Computed values

When LiBi2NbO6 (P21/c, No. 14) is calculated with HSE06, the mean electron mass is 0.68 m_e.